We ran HSE06 hybrid DFT on migration of the Ga interstitial in hexagonal GeO$_2$ (path: the lowest for long-range travel along one line, charge +3) (remark: a rival form or path lies close; not checked against measurements) and found that its volume of migration, defined as +∂E$_m$/∂p is -0.9 Å^3, its strain derivative of the migration barrier for biaxial strain in the (001) plane (tensile positive) is -7 meV/%, its lower limit over orientations of the slope of hopping barrier versus tensile strain, uniaxial loading along [100] is -12 meV/% and its largest (most positive) strain coefficient of the migration energy among orientations, under uniaxial tension along [100] is 17 meV/%. We ran HSE06 hybrid DFT on migration of the Ag interstitial in B3 AlAs (path: the lowest for long-range travel, charge +1) (remark: a rival form or path lies close; not checked against measurements) and found that its volume of migration, defined as +∂E$_m$/∂p is 4.4 Å^3, its strain derivative of the migration barrier for biaxial strain in the (001) plane (tensile positive) is -22 meV/%, its lower limit over orientations of the slope of hopping barrier versus tensile strain, uniaxial loading along [110] is -23 meV/% and its largest (most positive) strain coefficient of the migration energy among orientations, under uniaxial tension along [110] is 2 meV/%. When P migration by the interstitial mechanism in cubic BAs (F-43m) (path: the lowest for long-range travel, charge +1) is calculated with HSE06 hybrid DFT (remark: a rival form or path lies close; not checked against measurements), the volume of migration, defined as +∂E$_m$/∂p is -5.1 Å^3, the strain derivative of the migration barrier for biaxial strain in the (001) plane (tensile positive), minimum over orientations is 16 meV/%, the strain derivative of the migration barrier for biaxial strain in the (001) plane (tensile positive), maximum over orientations is 113 meV/%, the lower limit over orientations of the slope of hopping barrier versus tensile strain, uniaxial loading along [110] is -114 meV/% and the largest (most positive) strain coefficient of the migration energy among orientations, under uniaxial tension along [110] is 129 meV/%. When migration of the Sn$_{\mathrm{Ca}}$–V$_{\mathrm{Ca}}$ pair in fluorite CaF$_2$ (path: the lowest for long-range travel, charge 0) is calculated with r2SCAN meta-GGA (remark: a rival form or path lies close; not checked against measurements), the volume of migration, defined as +∂E$_m$/∂p is 16.4 Å^3, the strain derivative of the migration barrier for biaxial strain in the (001) plane (tensile positive), minimum over orientations is -190 meV/%, the strain derivative of the migration barrier for biaxial strain in the (001) plane (tensile positive), maximum over orientations is -42 meV/%, the lower limit over orientations of the slope of hopping barrier versus tensile strain, uniaxial loading along [110] is -92 meV/% and the largest (most positive) strain coefficient of the migration energy among orientations, under uniaxial tension along [110] is 70 meV/%. We ran DFT (PBEsol) on Co migration by the vacancy mechanism in theta-TaN (P-6m2) (path: the lowest for long-range travel within one plane, on Ta's site, paired with a vacancy of Ta) (remark: a rival form or path lies close; a doubtful electronic state; not checked against measurements) and found that its volume of migration, defined as +∂E$_m$/∂p is 3.3 Å^3, its strain derivative of the migration barrier for biaxial strain in the (001) plane (tensile positive) is -155 meV/%, its lower limit over orientations of the slope of hopping barrier versus tensile strain, uniaxial loading along [100] is -110 meV/% and its largest (most positive) strain coefficient of the migration energy among orientations, under uniaxial tension along [100] is 56 meV/%. We ran r2SCAN meta-GGA on migration of the Sb interstitial in zircon-type HfSiO$_4$ (path: the lowest for long-range travel along one line, charge +3) (remark: a rival form or path lies close; not checked against measurements) and found that its volume of migration, defined as +∂E$_m$/∂p is -2.7 Å^3, its strain derivative of the migration barrier for biaxial strain in the (001) plane (tensile positive) is 29 meV/% and its strain coefficient of the migration energy under uniaxial tension along [100] is 14 meV/%. When Cl migration by the interstitial mechanism in zinc-blende ZnS (F-43m) (path: the lowest for long-range travel, charge +1) is calculated with HSE06 hybrid DFT (remark: a rival form or path lies close; not checked against measurements), the volume of migration, defined as +∂E$_m$/∂p is -0.7 Å^3, the strain derivative of the migration barrier for biaxial strain in the (001) plane (tensile positive), minimum over orientations is -25 meV/%, the strain derivative of the migration barrier for biaxial strain in the (001) plane (tensile positive), maximum over orientations is 58 meV/%, the lower limit over orientations of the slope of hopping barrier versus tensile strain, uniaxial loading along [110] is -13 meV/% and the largest (most positive) strain coefficient of the migration energy among orientations, under uniaxial tension along [110] is 33 meV/%. When migration of the Ge$_{\mathrm{Sn}}$–V$_{\mathrm{Sn}}$ pair in rutile SnO$_2$ (path: the lowest for long-range travel, charge -4) is calculated with HSE06 hybrid DFT (remark: depends on the cell's size; a rival form or path lies close; not checked against measurements), the volume of migration, defined as +∂E$_m$/∂p is 11.5 Å^3, the strain derivative of the migration barrier for biaxial strain in the (001) plane (tensile positive) is -244 meV/%, the lower limit over orientations of the slope of hopping barrier versus tensile strain, uniaxial loading along [100] is -55 meV/% and the largest (most positive) strain coefficient of the migration energy among orientations, under uniaxial tension along [100] is -47 meV/%. We ran HSE06 hybrid DFT on migration of the Ca$_{\mathrm{Y}}$–V$_{\mathrm{Y}}$ pair in cubic Y$_2$O$_3$ (Ia$\bar{3}$, cubic) (path: the lowest for long-range travel, charge -4) (remark: the pair may not be bound; a rival form or path lies close; not checked against measurements) and found that its volume of migration, defined as +∂E$_m$/∂p is -0.9 Å^3, its strain derivative of the migration barrier for biaxial strain in the (001) plane (tensile positive), minimum over orientations is -52 meV/%, its strain derivative of the migration barrier for biaxial strain in the (001) plane (tensile positive), maximum over orientations is 103 meV/%, its lower limit over orientations of the slope of hopping barrier versus tensile strain, uniaxial loading along [110] is -55 meV/% and its largest (most positive) strain coefficient of the migration energy among orientations, under uniaxial tension along [110] is 99 meV/%. When migration of the S interstitial in cubic Sc$_2$O$_3$ (Ia$\bar{3}$, cubic) (path: the lowest for long-range travel, charge +2) is calculated with DFT (PBEsol) (remark: a rival form or path lies close; not checked against measurements), the volume of migration, defined as +∂E$_m$/∂p is -1.6 Å^3, the strain derivative of the migration barrier for biaxial strain in the (001) plane (tensile positive), minimum over orientations is -132 meV/%, the strain derivative of the migration barrier for biaxial strain in the (001) plane (tensile positive), maximum over orientations is 265 meV/%, the lower limit over orientations of the slope of hopping barrier versus tensile strain, uniaxial loading along [110] is -67 meV/% and the largest (most positive) strain coefficient of the migration energy among orientations, under uniaxial tension along [110] is 105 meV/%.